formula; space group; theory; average volume per atom [A^3/atom]
CaO₆RuScSr; #146; GGA-PBE; 12.7
GeN₄SiZn₂; #7; PBE+D3; 11.1
B20 CoGe; #198; PET-OMat-S (machine-learned potential); 12.5
niobium phosphide NbP; #109; GGA-PBEsol; 15.5
tantalum niobium phosphide TaNbP₂; #44; PET-OMat-S+D3(BJ) (machine-learned potential); 15.5
Pt2GeSi; P21/m; GGA-PBE; 16.1
Ti2Fe4SnC; P4/mmm; r²SCAN; 11.6
Al4PAs3; Cm; PET-MAD-S 1.6 (machine-learned potential); 22.3
TaWMo intermetallic; #156; EAM (force field); 16.4
Hf₃TiAuZn intermetallic; #8; GGA-PBEsol; 18.5
Mg₃S₃SeZn; #38; GGA-PBE; 23.2
scandium aluminum nitride Sc₃Al₂N₅; #12; GGA-PBEsol; 10.1